Calculated properties

compound, space group, system, method, remark, result
Zr2PbC MAX phase, -, -, PBEsol, -, DOS within ~0.2 eV of E_F 0.432 states/eV per atom
Mg2B3, C2/m, on the lattice of Mg2C3, BLYP, "doubtful: a control may not isolate what it is meant to, or may not be quite as described", DOS within ~0.2 eV of E_F 0.241 states/eV per atom
AgCu, P4/mmm, -, BEEF-vdW, -, DOS within ~0.2 eV of E_F 0.295 states/eV per atom
Ti4NiAg, P4/mmm, +1% biaxial strain in the (110) plane, PBEsol, -, DOS within ~0.2 eV of E_F 0.710 states/eV per atom; total energy per atom referenced to zero strain 1.554 meV/atom; mean biaxial stress (tension positive) 1.581 GPa
FeMnPtPd2Ni3, Pm, at 1.5 GPa, r2SCAN, -, DOS within ~0.2 eV of E_F 0.727 states/eV per atom; spin polarisation near the Fermi level -58.89 %; maximum local spin moment 3.764 μB
V2NiRh, Cmcm, +3% uniaxial strain along [100], SCAN+rVV10, -, DOS within ~0.2 eV of E_F 0.998 states/eV per atom
Ba2IrO6, Fm-3m, -, MS-PBEl, -, DOS within ~0.2 eV of E_F 0.697 states/eV per atom
FeSnAl, I4mm, -, WC, -, DOS within ~0.2 eV of E_F 0.208 states/eV per atom; ⟨v_F⟩ 5.524 10⁵ m/s; spin polarisation near the Fermi level 80.52 %; maximum local spin moment 1.171 μB
NbW2Pt2Al4, C222, at 2 GPa, r2SCAN, "doubtful: the average over energy may be far from the value at the Fermi level itself, and can even change the other way", DOS within ~0.2 eV of E_F 0.634 states/eV per atom
VSiCSn, Pmm2, -, optB88-vdW, -, DOS within ~0.2 eV of E_F 0.749 states/eV per atom; spin polarisation near the Fermi level 65.38 %; maximum local spin moment 2.671 μB
Os2Ir, C2/m, on the lattice of Fe2Ir, LDA, "doubtful: a control may not isolate what it is meant to, or may not be quite as described", DOS within ~0.2 eV of E_F 0.694 states/eV per atom
PbZnSbF, P4/nmm, -, r2SCAN, -, DOS within ~0.2 eV of E_F 0.130 states/eV per atom